Calculated properties

amorphous Ru80N20 (a-Ru80N20) (structure obtained by quenching the liquid) was studied in LDA on PBEsol geometries (remark: a learned potential made the glass), where its electronic density of states at the Fermi energy equals 0.87 states/(eV atom).
Within r2SCAN with HSE06 band edges, interstitial Mo in zinc-blende GaP (F-43m) (with the pure elements as reservoirs) (remark: a lower state may be missing; not checked against measurements) is found to have a ΔH_f (E_F = E_VBM + E_g/2) of 3.65 eV and a lowest-formation-energy charge state at midgap of 0.00 e.